First-principles data

tetragonal CoSrCO2 (P4/mmm, No. 123) | PBEsol | net magnetization 0.13 μB per atom
CrMoN2 (R-3m) | r²SCAN (remark: not the ground state) | net magnetization 0.70 μB per atom